Simulation summary

SnGeS3, two-dimensional crystal by BLYP → IP 5.59 eV
ScGeBiTe4, two-dimensional crystal by HSE06 hybrid DFT (remark: doubtful) → IP 6.18 eV
Sn2SeTe, sheet by DFT-LDA → IP 4.13 eV
Sc2Sb2STe5, sheet by rev-vdW-DF2 (remark: doubtful) → IP 5.24 eV
zinc(II) chloride (ZnCl2), two-dimensional crystal by r2SCAN meta-GGA → IP 8.18 eV
stannic sulfide (SnS2), two-dimensional crystal by DFT (PBEsol) → IP 6.74 eV
Hf3TiS8, two-dimensional crystal, biaxial strain ε∥ = -1.5% by DFT (PBEsol) → IP 5.99 eV
As5P, sheet, +3% biaxial strain in its plane by DFT (PBEsol) (remark: doubtful) → IP 4.37 eV
Ag2BrI, sheet by MS2 (remark: doubtful) → IP 6.19 eV
HfSn2S6, two-dimensional crystal by HSE06@PBE → IP 7.23 eV
Mo2S2SeTe, two-dimensional crystal by HSE06 hybrid DFT (remark: doubtful) → IP 6.10 eV
cadmium dibromide (CdBr2), two-dimensional crystal, uniaxially strained in-plane by -1%, normal to a shortest lattice vector by HSE06 hybrid DFT → IP 7.96 eV
anhydrous magnesium chloride (MgCl2), two-dimensional crystal, biaxial strain ε∥ = +1% by r2SCAN meta-GGA → IP 8.69 eV
zirconium nitride iodide (ZrNI), two-dimensional crystal by r2SCAN meta-GGA → IP 6.16 eV
Hg6TeS3Se2, two-dimensional crystal by DFT-LDA (remark: doubtful) → IP 5.49 eV
dipotassium monoxide (K2O), two-dimensional crystal by HSE06 hybrid DFT → IP 2.39 eV
InSiTe3, two-dimensional crystal, biaxial strain ε∥ = +3% by r2SCAN meta-GGA → IP 5.70 eV
Ge2S3Se, sheet by HSE06 hybrid DFT → IP 6.38 eV
Sn2PtS6, two-dimensional crystal by DFT (PBEsol) → IP 6.29 eV
GeSc2Se4, two-dimensional crystal by r2SCAN+rVV10 (remark: doubtful) → IP 5.28 eV
Sn2GeSe6, two-dimensional crystal by PBEsol+D3(BJ) → IP 5.70 eV
diarsenic triselenide (As2Se3), two-dimensional crystal, biaxial strain ε∥ = +2.4% by rev-vdW-DF2 → IP 5.41 eV
CdSn5O6, two-dimensional crystal, biaxial strain ε∥ = +1.6% by r2SCAN meta-GGA (remark: doubtful) → IP 5.02 eV
titanium disulphide (TiS2), two-dimensional crystal, biaxial strain ε∥ = +3% by DFT (PBEsol) → IP 5.91 eV